DFT results

HSEsol predicts that Na<sub>2</sub>SiSe<sub>3</sub> [P2<sub>1</sub>/c] has a theoretical VBM–CBM gap of 2.93 eV.